In the lab, Ag2Te (P21/c) shows a formation enthalpy of -37.2 kJ/mol (298 K). Calculations on beta-Ag<sub>2</sub>Te with DFT-HSE06 yield a formation energy from the elements of -0.2 eV atom⁻¹. With revPBE, we obtain for NaTl-type LiIn a formation energy from the elements of -0.3 eV atom⁻¹.